Simulation summary

| Formula | Symmetry | System | Theory | Volume [Å³ per atom] |
|---|---|---|---|---|
| KGaSi | P6̄m2 | - | r2SCAN+D4 | 26.7 |
| CdSbP | C2 | +1.5% uniaxial deformation along [100] | r²SCAN | 27.1 |
| YAl3O6 | R3 | +2.25% uniaxial strain along [0001] | HSE06 | 9.7 |
| Ag₄TiTe₂S₂ | C2 | - | PBEsol | 24.3 |